Calculated properties

Crystal & Case & Theory & Remark & Log10 of the equilibrium fractional coverage by the intact molecule, ignoring reactions (250 °C) \\
\hline
amorphous SiO2 with 4.1 OH per nm² & tetrakis(dimethylamido)hafnium adsorbed on a full inhibitor layer of HCOOH (bound by HCOOH + OH* → CHO2* + H2O; 4.1 per nm²), 1.45 nm² cell, gas at 10 Pa & transition-state theory on ωB97M-V//r2SCAN+rVV10 & not checked against measurements; one patch of a glass that a learned potential made; the slab has a lower form; with estimated vibrations & -9.7 \\